P42/nmc ZrO2 containing 12.5 cation% Y, 6.25 cation% Ce and compensating vacancies on 3.12% of O sites, zero pressure, one Zr26Y4Ce2O62 SQS by LDA (remark: not checked against measurements) => mean optical permittivity 5.54
the gas-phase dissociative electron attachment e⁻ + InF3(CO) → InF3⁻ + CO by CCSD(T)//ωB97X-D3(BJ) (remark: not checked against measurements) => thermochemical threshold energy at 0 K -1.96 eV
gas-phase dissociation SbH2(OMe) → SbH(OMe) + H by CCSD(T)//ωB97X-D3(BJ) (remark: not checked against measurements) => bond dissociation energy at 0 K 2.75 eV
amorphous In-Zn-O with In:Zn = 1:3, Zn atom (bonded to 4 O; 3.71 Å from the defect) at an O vacancy holding one H (charge +1; as H on metal; the missing O was bonded to 4 Zn; nearest metals Zn at 1.7 Å, Zn at 2.0 Å, Zn at 2.4 Å, Zn at 2.6 Å and Zn at 3.4 Å) by HSE06 on r2SCAN geometries (remark: such values missed their lab check; a learned potential made the glass; includes a lasting rearrangement of the glass; the sign means little, as η is near 1) => quadrupole coupling C_Q of ⁶⁷Zn 21.0 MHz